First-principles data

ZnF₂(110) slab with one more ZnF₂ unit, ligand transfer F* + Hhfac → hfac* + HF, which hands hfac to the added Zn atom (originally bonded to 5 F), 1.65 nm² supercell | r2SCAN+rVV10 | O-Zn distance at the transition state (a bond that the reaction forms): 2.02 Å | H-F distance at the transition state (a bond that the reaction forms): 1.28 Å | H-O distance at the transition state (a bond that the reaction breaks): 1.08 Å | F-Zn distance at the transition state (a bond that the reaction breaks): 2.47 Å | lower bound on the transition state's imaginary frequency: 99 cm-1